First-principles data

Q: What does r2SCAN give for La3Pt2NiIn3 in P-62m?
A: The density of states within about 0.4 eV of the Fermi level is 0.662 states/eV per atom.

Q: What does PBEsol give for a niobium-for-titanium substitution in CoFeSb2Ti2 in P-4m2 (1 in 8)?
A: The density of states within about 0.4 eV of the Fermi level is 0.972 states/eV per atom, the spin polarisation near the Fermi level is -18.76 %, the net spin moment of the cell is 2.201 μB and the largest spin moment on one atom is 0.619 μB.

Q: What does r2SCAN give for AlLaPt4Zn2 in R-3m?
A: The density of states within about 0.4 eV of the Fermi level is 0.413 states/eV per atom.

Task: estimate the r2SCAN result for a neutral aluminum vacancy defect (next to 11 Al and 4 Cu) in Al8Cu3Ru in C222 (36-atom cell).
Answer: density of states within about 0.4 eV of the Fermi level 0.358 states/eV per atom